{"compound": "wurtzite GaN alloyed with Ca and Ge at 25% and 25% of the cation sites, respectively", "system": "zero pressure, one Ga₂₄Ca₁₂Ge₁₂N₄₈ SQS", "method": "r²SCAN+rVV10", "remark": "not checked against measurements", "longitudinal sound speed along c at open circuit [km/s]": 7.05}
{"compound": "antipolar orthorhombic (Pbca) Hf0.5Zr0.5O2 with Pb on 6.25% of the cation sites and compensating vacancies on 3.12% of the O sites", "system": "stress-free, one quasi-random Hf15Zr15Pb2O62 cell", "method": "DFT-LDA", "remark": "not checked against measurements", "energy relative to the polar Pca21 phase [meV per formula unit]": -17.0}
{"compound": "4H-SiC(0001), with one OH on each top Si atom", "system": "ordered monolayer of the silanetriol C8H20O3Si (O-H* + R-Si(OH)3 → O-Si(OH)2R* + H2O, R = octyl), grafting density 4.07 molecules/nm², 1 per simulation cell", "method": "rev-vdW-DF2", "remark": "this kind of calculation missed its lab check; on the hexagonally stacked one of this polytype's two terraces; the silanes aren't cross-linked", "monolayer thickness (from the uncoated surface's top atom to the molecules', not counting H) [Å]": 9.7}
{"compound": "BN", "space_group": "F4̄3m", "system": "1/2[11̄0](111) slip, cut between bilayers, i.e. shuffle set", "method": "r²SCAN", "remark": "not checked against measurements", "unstable stacking fault energy (relaxed only along the normal) [mJ/m²]": 7524, "fraction of the slip at the energy's maximum (relaxed only along the normal)": 0.5, "greatest restoring stress (relaxed only along the normal) [GPa]": 95.94}
{"compound": "reaction CCHCHC* → CHCHC* + C* on Mo/Si-terminated tetragonal MoSi2(110)", "method": "RPBE//rev-vdW-DF2", "remark": "not checked against measurements", "reaction energy (each species adsorbed separately) [eV]": -0.03}
{"compound": "gas-phase reaction Zr(OtBu)4 + HF → ZrF(OtBu)3 + tBuOH", "method": "ωB97M(2)//PBE0-D3(BJ)", "remark": "not checked against measurements", "reaction enthalpy at 298 K [kJ/mol]": -40.4}
{"compound": "tetragonal (P42/nmc) ZrO2 with Gd on 3.12% of the cation sites and Nb on 3.12% of the cation sites", "system": "stress-free, one quasi-random Zr30GdNbO64 cell", "method": "r²SCAN", "remark": "not checked against measurements", "mean optical permittivity": 5.08}
{"compound": "indium aluminum nitride (InAl₇N₈)", "space_group": "Cm", "system": "La_In, atomically ordered alloy", "method": "DD-RSH-CAM", "remark": "a charge may not be stable; less sure for a partly filled d or f shell", "transition level above valence band (+2/+1) [eV]": 0.52, "transition level below conduction band (+2/+1) [eV]": 4.71, "transition level above valence band (+1/0) [eV]": 1.31, "transition level below conduction band (+1/0) [eV]": 3.91}
{"compound": "hexagonal La₂O₃", "system": "C_La, charge +3, spin 1, about C1 symmetry, nucleus: La with 7 O at 2.29 to 2.71 Å, 6.38 Å from the atom with the most spin", "method": "HSE", "remark": "a lower, rearranged state exists; not fully relaxed; the isotropic part lacks core polarization", "principal ¹³⁹La hyperfine value (smallest in size) [MHz]": -11.7, "principal ¹³⁹La hyperfine value (middle in size) [MHz]": -11.8, "principal ¹³⁹La hyperfine value (largest in size) [MHz]": 40.5}
{"compound": "α-cristobalite SiO2(101) with 4.9 single silanols per nm²", "system": "etch step (*O)2SiF2 + H(g) → (*O)SiHF2 + *O• (H• breaking the Si-O back bond, from the Si side; once the site has reacted with 1 HF), 1.63 nm² cell", "method": "r²SCAN+rVV10", "zero-point correction to the activation barrier (from the adsorbed state) [eV]": 0.10, "zero-point correction to the transition-state energy (relative to the separated reactants) [eV]": 0.13, "zero-point correction to the adsorption energy before reaction [eV]": 0.03, "zero-point correction to the reaction energy (from the separated reactants to the product) [eV]": 0.17}
{"compound": "F adatom on Mo(111)", "method": "rev-vdW-DF2", "remark": "this method missed its lab check on binding energies", "harmonic free energy of adsorption at 10 Pa (200 °C) [eV]": -4.39, "harmonic free energy of adsorption at 10 Pa (300 °C) [eV]": -4.19, "harmonic free energy of adsorption at 10 Pa (400 °C) [eV]": -3.99}
{"compound": "GaN (wurtzite), B content 8.33% of cation sites", "system": "(0001) growth plane, -2% biaxial strain, disorder represented by a single quasi-random Ga₄₄B₄N₄₈ supercell", "method": "r²SCAN+rVV10", "remark": "not checked against measurements", "longitudinal sound speed along c at open circuit [km/s]": 8.49}
{"compound": "the transition state of the gas-phase abstraction SiH2(CH3)2 + OH → SiH2(CH2)(CH3) + H2O", "system": "doublet path", "method": "ωB97X-D3(BJ)", "C-H distance (breaking bond) [Å]": 1.20, "C-H Mayer bond order (breaking bond)": 0.69, "O-H distance (forming bond) [Å]": 1.35, "O-H Mayer bond order (forming bond)": 0.35}
{"compound": "SiO₂ glass with six Si atoms per OH group (represented by Si₃₆O₇₅H₆)", "system": "reaction Si-O + HF → Si-F + H-O of one molecule with one Si-O bond, attack on the Si of an SiO4 unit at one 1.61 Å bond chosen for a low saddle point, leaving O shared by 2 Si with a bridging angle of 130°", "method": "r²SCAN on r²SCAN+rVV10 geometries", "remark": "not checked against measurements; the glass is a bond-switching model", "energy of the molecule beside the bond before it reacts (relative to the free gas and the empty glass) [eV]": -0.39}
{"compound": "a Si dangling bond (backed by two O and one Si) near the interface of SiO2 on Si0.75Ge0.25(110) strained to Si", "system": "1.4 Å into the amorphous SiO2 from interface 1, total charge 0, reaction: Si-H → H in one of that atom's back bonds", "method": "r²SCAN + transition-state theory with a kT/h prefactor", "remark": "one path at one site in one model; the bonds that change differ from those named; a lower spin state wasn't relaxed; the same calculation in HSE06 missed its lab check", "log10 of the zero-point-corrected forward rate per second (at 125 °C)": -19.5, "log10 of the zero-point-corrected forward rate per second (at 400 °C)": -6.0, "log10 of the zero-point-corrected reverse rate per second (at 125 °C)": 2.4, "log10 of the zero-point-corrected reverse rate per second (at 400 °C)": 6.9}
{"compound": "an isolated pair of neutral Ge and Ba atoms", "system": "lowest electronic state found, classical scattering by the repulsive part of the potential, Ba striking Ge at rest, by laboratory energy", "method": "scalar-relativistic r²SCAN", "remark": "not checked against measurements", "nuclear stopping cross section (at 289 eV) [eV Å²]": 665, "nuclear stopping cross section (at 867 eV) [eV Å²]": 1220, "nuclear stopping cross section (at 2891 eV) [eV Å²]": 2250, "nuclear stopping cross section (at 8672 eV) [eV Å²]": 3530}
{"compound": "fluorite-type AuAl₂", "method": "RPBE", "remark": "not checked against measurements", "squared Drude plasma energy [eV²]": 56.9}
{"compound": "strained Si₀.₅Ge₀.₅(001)-(2×1):H, lattice-matched in plane to Si (strain −2.0%)", "system": "reaction H* + H* → H2(g) (recombinative desorption) at neighbouring atoms of two dimers in one row (Si-H and Ge-H), 2.36 nm² surface cell", "method": "transition-state theory on rev-vdW-DF2//r²SCAN+rVV10", "remark": "r2SCAN+rVV10 missed its lab check on barriers; one random arrangement of the alloy", "log10 of the rate constant of crossing the barrier in s⁻¹ (400 °C)": 1.8, "log10 of the rate constant of crossing the barrier in s⁻¹ (600 °C)": 4.7, "log10 of the rate constant of crossing the barrier in s⁻¹ (800 °C)": 6.5, "log10 of the rate constant of crossing the barrier in s⁻¹ (1000 °C)": 7.8}
{"compound": "molybdenum nitride (MoN)", "space_group": "Pnma", "system": "Al diffusing interstitially, setting with b shortest and a longest", "method": "r²SCAN", "remark": "not checked against measurements; the perfect host can distort, which makes this less sure", "migration barrier (along [010]) [eV]": 2.44, "migration barrier (in all three dimensions) [eV]": 2.79, "solution energy at the highest saddle (against bulk Al) [eV]": 8.68}
{"compound": "Au", "space_group": "Fm3̄m", "system": "unsupported 0.41-nm-thick nanosheet with (100) faces, made, [011] transport, 2 ML slab, 300 K", "method": "r²SCAN", "remark": "not checked against measurements", "ballistic conductance per width (Fermi level shifted by -0.2 eV) [G₀/nm]": 5.07, "ballistic conductance per width (Fermi level shifted by -0.1 eV) [G₀/nm]": 5.18, "ballistic conductance per width (Fermi level shifted by +0.1 eV) [G₀/nm]": 5.37, "ballistic conductance per width (Fermi level shifted by +0.2 eV) [G₀/nm]": 5.47}
{"compound": "gaseous SiH3(NC4H8)⁺", "system": "doublet, cation of: (pyrrolidino)silane", "method": "ωB97X-D3(BJ)", "Si-H distance (center to ligand) [Å]": 1.477, "Si-N distance [Å]": 1.828, "smallest H-Si-H angle [degrees]": 114, "largest H-Si-H angle [degrees]": 115, "smallest H-Si-N angle [degrees]": 103, "largest H-Si-N angle [degrees]": 105}
{"compound": "Si substituting for Co at the Σ5 (310)[001] symmetric tilt grain boundary in fluorite CoSi2", "system": "one antisite atom per 0.89 nm²", "method": "RPBE", "remark": "not checked against measurements; the host has moments that may be an artifact; the fracture surfaces are metastable", "Rice-Wang change in the work of separation per antisite atom (negative if embrittling) (antisite atom left where the cleavage finds it) [eV]": -0.71}
{"compound": "a-InGaZnO₄ cooled at a rate of 3 × 10¹² K/s", "system": "O atom (neighbours Ga at 1.82 Å (which has 4 O), Zn at 1.89 Å (3 O), In at 2.23 Å (6 O); 2.67 Å from the defect) at an O vacancy (charge 0; the missing O was bonded to 1 Ga and 2 Zn; nearest metals Zn at 1.5 Å, Ga at 1.7 Å, Zn at 1.9 Å, Zn at 3.2 Å and Zn at 3.5 Å), convolved with a 1 eV broadening function, energies calibrated on the observed peak of ZnO", "method": "LAK with a full core hole on r²SCAN geometries", "remark": "not checked against measurements; a learned potential made the glass", "peak cross-section of the O K-edge absorption (1st of 4 peaks) [Mb]": 1.12, "peak cross-section of the O K-edge absorption (2nd of 4 peaks) [Mb]": 0.57, "peak cross-section of the O K-edge absorption (3rd of 4 peaks) [Mb]": 0.56, "peak cross-section of the O K-edge absorption (4th of 4 peaks) [Mb]": 0.44}
{"compound": "reaction Ti(N(CH3)2)2* → Ti(CH3NCH2)(N(CH3)2)* + H* on N/Ti-terminated TiN(100)", "method": "RPBE//rev-vdW-DF2", "remark": "this method puts whole depositions too far uphill", "reaction energy (each species adsorbed separately) [eV]": 0.58}
{"compound": "the gas-phase dissociation InMe2(SMe)⁻ → InMe(SMe) + CH3⁻", "method": "ωB97M-V//ωB97X-D3(BJ)", "remark": "not checked against measurements", "dissociation energy at 0 K [eV]": 3.20}
{"compound": "reaction Ru(dmbd)(CO)3* + O* → Ru(CH3C(CH)C(CH2)CH3)(CO)3* + OH* on Ru(0001)", "system": "dmbd: 2,3-dimethylbutadiene", "method": "harmonic transition-state theory on RPBE//rev-vdW-DF2", "remark": "a ligand is bound by another atom than usual", "log10 of the forward rate constant in s⁻¹ (200 °C, per site at unit coverages)": -2.9, "log10 of the forward rate constant in s⁻¹ (300 °C, per site at unit coverages)": 0.1, "log10 of the forward rate constant in s⁻¹ (400 °C, per site at unit coverages)": 2.1}
{"compound": "monoclinic HfO₂ (P21/c) alloyed with Ti at 6.25% of the metal sites", "system": "in-plane lattice fixed to the polar phase's (001) plane at +2% biaxial strain, most stable orientation of this phase, one Hf₃₀Ti₂O₆₄ special quasirandom structure", "method": "HSE06 on r²SCAN+rVV10 geometries", "remark": "not checked against measurements", "calculated band gap (counting any defect levels) [eV]": 4.62}
{"compound": "a-InGaZnO (In:Ga:Zn = 2:2:1)", "system": "hydroxyl's H at interstitial H (charge -1; with two electrons trapped on metals)", "method": "LAK on r²SCAN geometries", "remark": "such values missed their lab check, which had only other elements; a learned potential made the glass; some sites may ionize in a larger cell; some sites aren't minima in HSE06; some sites include a lasting rearrangement of the glass; most sites are probably less stable than at charge +1", "size of the quadrupole coupling C_Q of ²H (mean over the 5 sites where its O is bonded to 2 In and 1 Zn) [MHz]": 0.232, "size of the quadrupole coupling C_Q of ²H (mean over the 6 sites where its O is bonded to 3 In) [MHz]": 0.216, "size of the quadrupole coupling C_Q of ²H (mean over the 4 sites where its O is bonded to 1 In and 1 Ga) [MHz]": 0.248, "size of the quadrupole coupling C_Q of ²H (mean over the 4 sites where its O is bonded to 1 In, 1 Ga and 1 Zn) [MHz]": 0.253}
{"compound": "reaction CH₂CH* + O* → C₂H₂* + OH* on the Rh(211) surface", "method": "rev-vdW-DF2", "C-H distance in the transition state (breaking bond) [Å]": 1.36, "H-O distance in the transition state (forming bond) [Å]": 1.28, "magnitude of the transition state's imaginary frequency (rigid slab) [cm-1]": 1551, "net Bader charge on the adsorbate in the transition state [e]": -0.82, "zero-point correction to the forward barrier [eV]": -0.17}
{"compound": "aqueous cleavage of the In-N bond of [In(OH)3-NH2]⁻ (a cluster model of InN in an alkali) by H2O2 (keeping its O-O bond)", "system": "with 3 extra explicit water molecules and 1 M etchant, route where the new group first attaches to the metal", "method": "ωB97M-V/SMD//B3LYP-D4", "remark": "this method missed its lab check; the metal has fewer neighbors than in many solids, so may react far more easily than its film; the metal may hold too few waters; ωB97M-V's barriers on metals are below measured ones", "gas-phase electronic part of the Gibbs energy barrier at 25 °C [kJ/mol]": 26.6, "continuum solvation part of the Gibbs energy barrier at 25 °C [kJ/mol]": 10.7, "zero-point part of the Gibbs energy barrier at 25 °C [kJ/mol]": -2.6, "thermal enthalpy part of the Gibbs energy barrier at 25 °C [kJ/mol]": -0.3, "entropic (-TΔS) part of the Gibbs energy barrier at 25 °C [kJ/mol]": 0.4}
{"compound": "diamond cubic Si", "space_group": "Fd-3m", "system": "Mn on Si's site, neutral, 3 unpaired electrons, 1e20 defects/cm³", "method": "HSE06 (partly with r²SCAN force constants) + T-matrix and Boltzmann transport", "remark": "the same calculation in r2SCAN missed its lab check; leaves out scattering by the defect's spin or reorientation; rough, as its electronic state depends on the k-points", "lattice thermal conductivity at 200 K [W/(m K)]": 57.0, "lattice thermal conductivity at 400 K [W/(m K)]": 38.3, "lattice thermal conductivity at 600 K [W/(m K)]": 29.5}
{"compound": "formation of [SnF₂(H₂O)₄]²⁺ from [SnF(H₂O)₅]³⁺ and F⁻ in aqueous solution with release of H₂O", "method": "ωB97M-V/SMD//B3LYP-D4 with 12 explicit outer waters", "remark": "this method missed its lab check; the method's mean absolute error on like measurements is 1.8 log units", "log10 of the binding constant at 25 °C": 8.3, "standard Gibbs energy of reaction at 25 °C [kJ/mol]": -47.5}